DFT results

[r²SCAN+rVV10] K2PaTe3 (C2/m): mean Bader effective charge QB of K = 0.79 e, mean Bader effective charge QB of Pa = 1.94 e, mean Bader effective charge QB of Te = -1.18 e
[r²SCAN+rVV10] Cs3Ag3Ta2S8 (C2): mean Bader effective charge QB of Cs = 0.84 e, mean Bader effective charge QB of Ag = 0.34 e, mean Bader effective charge QB of Ta = 2.00 e, mean Bader effective charge QB of S = -0.94 e
[r²SCAN] SrIn2Ga (P4/nmm): mean Bader effective charge QB of Sr = 1.34 e, mean Bader effective charge QB of In = -0.31 e, mean Bader effective charge QB of Ga = -0.71 e
[r²SCAN] SrZn3(CO3)4 (R32): mean Bader effective charge QB of Sr = 1.68 e, mean Bader effective charge QB of Zn = 1.47 e, mean Bader effective charge QB of C = 2.38 e, mean Bader effective charge QB of O = -1.30 e